First-principles data

Within r2SCAN+rVV10, C16H20FNO2 in P1 is found to have an occupation n_2p per N atom of 3.4, a centroid of the occupied N 2p PDOS (E_VBM = 0) of -4.54 eV, an occupation n_2p per F atom of 5.3 and a centroid of the occupied F 2p PDOS (E_VBM = 0) of -4.53 eV.
YGaAl in C2/m was studied in DFT-r2SCAN, where its occupation n_4d per Y atom equals 2.2, its centre of gravity of the occupied Y 4d states with respect to the Fermi energy equals -1.95 eV, its occupation n_4s per Ga atom equals 1.0, its centre of gravity of the occupied Ga 4s states with respect to the Fermi energy equals -6.81 eV, its occupation n_4p per Ga atom equals 2.3 and its centre of gravity of the occupied Ga 4p states with respect to the Fermi energy equals -2.80 eV.
Within r2SCAN+rVV10, Ti5Te6Se2 in C2/m is found to have an occupation n_4p per Se atom of 4.5 and a centre of gravity of the occupied Se 4p states with respect to the Fermi energy of -3.36 eV.
Within DFT-r2SCAN, ScCo5Ga7 in Imm2 is found to have an occupation n_3d per Sc atom of 1.9, a centre of gravity of the occupied Sc 3d states with respect to the Fermi energy of -2.27 eV, an occupation n_3d per Co atom of 7.9, a centre of gravity of the occupied Co 3d states with respect to the Fermi energy of -2.35 eV, an occupation n_4s per Ga atom of 1.1 and a centre of gravity of the occupied Ga 4s states with respect to the Fermi energy of -7.03 eV.
Within r2SCAN+U, CaCrO3 in P-1 is found to have an occupation n_3d per Cr atom of 3.9, a centroid of the occupied Cr 3d PDOS (E_VBM = 0) of -3.32 eV, an occupation n_2p per O atom of 5.0 and a centroid of the occupied O 2p PDOS (E_VBM = 0) of -3.26 eV.
Within r2SCAN+rVV10, Na2CeBiSe4 in P2/m is found to have an occupation n_5d per Ce atom of 1.8, an occupation n_4f per Ce atom of 1.2, a centroid of the occupied Ce 4f PDOS (E_VBM = 0) of -0.27 eV, an occupation n_6s per Bi atom of 2.0, a centroid of the occupied Bi 6s PDOS (E_VBM = 0) of -11.13 eV and an occupation n_6p per Bi atom of 2.2.
Within DFT-r2SCAN, Sr2Ir2Cu in Immm is found to have an occupation n_5d per Ir atom of 8.3, a centre of gravity of the occupied Ir 5d states with respect to the Fermi energy of -2.77 eV, an occupation n_3d per Cu atom of 9.8 and a centre of gravity of the occupied Cu 3d states with respect to the Fermi energy of -2.94 eV.
AuTa2Se6 in C2/m was studied in r2SCAN+rVV10, where its occupation n_5d per Au atom equals 9.3, its centre of gravity of the occupied Au 5d states with respect to the Fermi energy equals -5.43 eV, its occupation n_5d per Ta atom equals 3.8, its occupation n_4p per Se atom equals 4.3 and its centre of gravity of the occupied Se 4p states with respect to the Fermi energy equals -3.62 eV.
Within DFT-r2SCAN, Zr3Cu4Ge4 in Immm is found to have an occupation n_4p per Ge atom of 3.3 and a centre of gravity of the occupied Ge 4p states with respect to the Fermi energy of -3.94 eV.
Within DFT-r2SCAN, Mo3Rh3Pd2 in Immm is found to have an occupation n_4d per Mo atom of 5.1, a centre of gravity of the occupied Mo 4d states with respect to the Fermi energy of -2.91 eV, an occupation n_4d per Rh atom of 8.2, a centre of gravity of the occupied Rh 4d states with respect to the Fermi energy of -3.20 eV, an occupation n_4d per Pd atom of 9.2 and a centre of gravity of the occupied Pd 4d states with respect to the Fermi energy of -3.56 eV.
RhRuF6 in P312 was studied in DFT-r2SCAN, where its occupation n_4d per Rh atom equals 7.1, its centroid of the occupied Rh 4d PDOS (E_VBM = 0) equals -2.61 eV, its occupation n_4d per Ru atom equals 6.0, its centroid of the occupied Ru 4d PDOS (E_VBM = 0) equals -2.48 eV, its occupation n_2p per F atom equals 5.5 and its centroid of the occupied F 2p PDOS (E_VBM = 0) equals -5.62 eV.
Within DFT-r2SCAN, Ti3Tc2Ag in P4/mmm is found to have an occupation n_3d per Ti atom of 2.8, a centre of gravity of the occupied Ti 3d states with respect to the Fermi energy of -2.00 eV, an occupation n_4d per Tc atom of 6.3, a centre of gravity of the occupied Tc 4d states with respect to the Fermi energy of -2.27 eV, an occupation n_4d per Ag atom of 9.7 and a centre of gravity of the occupied Ag 4d states with respect to the Fermi energy of -5.53 eV.